Calculated properties

Compound & Case & Theory & Remark & Result \\
\hline
bare Ru(0001) & C atom (bonded to 2 H, C and Si) of intact adsorbed (3-aminopropyl)triethoxysilane, coverage 0.63 per nm² & r2SCAN+rVV10 & - & shortest bond length C-H 1.10 Å; longest bond length C-H 1.14 Å; bond length C-C 1.53 Å; bond length C-Si 1.85 Å; height above the adsorbate-free surface's top heavy atom 2.7 Å \\
bare monoclinic HfO2(001) & C atom (in C10H30N5Ta; bonded to 3 H and N; one of 10 alike) of reacted Ta(NMe2)5 (split into C8H24N4Ta (on Hf and O) and C2H6N (on Hf)), coverage 0.95 per nm² & r2SCAN+rVV10 & the surface is metastable, as it has a lower form; includes a rearrangement of the slab; other products may be lower & shortest bond length C-H 1.09 Å; longest bond length C-H 1.10 Å; bond length C-N 1.45 Å; height above the adsorbate-free surface's top heavy atom 1.5 Å \\
bare Ir(111) & C atom (bonded to 2 H, and to 2 Ir of the surface) of intact adsorbed CH2, coverage 0.98 per nm² & r2SCAN+rVV10 & at best metastable, as a reacted form is lower & shortest bond length C-H 1.09 Å; longest bond length C-H 1.10 Å; bond length C-Ir (to the surface) 2.06 Å; height above the adsorbate-free surface's top heavy atom 1.7 Å \\